Simulation summary

We ran HSE06 on the nitrogen-tantalum pair (NO–TaHf) in baddeleyite-type HfO2 (charge +1, spin 1/2, on the O site with 3 Hf at a mean 2.08 Å, about C1 symmetry, nucleus: O with 1 Ta at 1.94 Å and 2 Hf at 2.14 to 2.22 Å, 2.66 Å from the atom with the most spin) (remark: this charge is never the stable one) and found that its Np↑ − Np↓ in the atom's PAW sphere is 0.051 electrons.

We ran HSE06 on Al on Hf's site next to Y on Zr's site in HfZrO4 (space group Pc) (polar orthorhombic phase, Hf and Zr in alternate (001) planes, charge -1, spin 1/2, about C1 symmetry, nucleus: O with 1 Al at 1.93 Å, 1 Hf at 2.37 Å and 1 Y at 2.45 Å, with the most spin) (remark: this charge is never the stable one) and found that its Np↑ − Np↓ in the atom's PAW sphere is 0.660 electrons.

We ran HSE06 on Ni on Zn's site in wurtzite ZnO (space group P63mc) (charge 0, spin 1, about Cs symmetry, nucleus: O with 1 Ni at 1.97 Å and 3 Zn at 1.97 to 1.98 Å, 1.97 Å from the atom with the most spin, mean of 2 alike) and found that its Np↑ − Np↓ in the atom's PAW sphere is 0.041 electrons.

When the fluorine-silicon pair (FO–SiHf) in zircon-type HfSiO4 (charge +2, spin 1/2, about C1 symmetry, nucleus: O with 1 Si at 1.57 Å and 1 Hf at 2.06 Å, 2.55 Å from the atom with the most spin) is calculated with HSE06, the Np↑ − Np↓ in the atom's PAW sphere is 0.082 electrons.

When the nitrogen-vacancy pair (NO–VY) in cubic Y2O3 (charge 0, spin 1, on the Y site with 6 O at a mean 2.28 Å, about C1 symmetry, nucleus: O with 4 Y at 2.29 to 2.31 Å, 3.06 Å from the atom with the most spin) is calculated with HSE06, the Np↑ − Np↓ in the atom's PAW sphere is 0.011 electrons.

When an interstitial iridium atom (Ir_i) in α-Al2O3 (charge -2, spin 1/2, about C1 symmetry, nucleus: O with 4 Al at 1.88 to 2.02 Å, 2.51 Å from the atom with the most spin) is calculated with HSE06 (remark: a lower, rearranged state exists), the Np↑ − Np↓ in the atom's PAW sphere is 0.066 electrons.

When the scandium-vacancy pair (ScZr–VO) in monoclinic ZrO2 (charge +2, spin 1/2, on the O site with 3 Zr at a mean 2.09 Å, about C1 symmetry, nucleus: O with 3 Zr at 2.05 to 2.22 Å, 2.59 Å from the atom with the most spin) is calculated with HSE06, the Np↑ − Np↓ in the atom's PAW sphere is 0.076 electrons.

We ran HSE06 on a substitutional rhodium impurity at the titanium site (RhTi) in rutile TiO2 (charge 0, spin 1/2, about C2h symmetry, nucleus: O with 1 Rh at 1.95 Å and 2 Ti at 1.98 to 1.99 Å, 1.95 Å from the atom with the most spin, mean of 2 alike) and found that its Np↑ − Np↓ in the atom's PAW sphere is 0.076 electrons.

When the fluorine-sulfur pair (FO–SO) in alpha-quartz SiO2 (charge 0, spin 1/2, about C1 symmetry, nucleus: O with 2 Si at 1.62 to 1.64 Å, 1.64 Å from the atom with the most spin) is calculated with HSE06 (remark: this charge is never the stable one), the Np↑ − Np↓ in the atom's PAW sphere is 0.046 electrons.

We ran HSE06 on the carbon-silicon pair (CN–SiN) in beta-Si3N4 (charge +1, spin 1/2, on the N site with 3 Si at a mean 1.73 Å and the N site with 3 Si at a mean 1.73 Å, about C1 symmetry, nucleus: N with 3 Si at 1.70 to 1.76 Å, 2.81 Å from the atom with the most spin) (remark: this charge is never the stable one) and found that its Np↑ − Np↓ in the atom's PAW sphere is 0.072 electrons.

We ran HSE06 on a substitutional bismuth impurity at the lanthanum site (BiLa) in A-La2O3 (charge +1, spin 1/2, about C3v symmetry, nucleus: O with 5 La at 2.53 to 2.77 Å, 3.15 Å from the atom with the most spin, mean of 3 alike) (remark: this charge is never the stable one) and found that its Np↑ − Np↓ in the atom's PAW sphere is 0.050 electrons.

We ran HSE06 on a substitutional cobalt impurity at the gallium site (CoGa) in InGaZnO4 (space group P2/m, monoclinic) (Ga and Zn ordered in rows, charge -1, spin 3/2, about Cs symmetry, nucleus: O with 1 Co at 2.02 Å and 3 In at 2.16 to 2.19 Å, 2.02 Å from the atom with the most spin) and found that its Np↑ − Np↓ in the atom's PAW sphere is 0.031 electrons.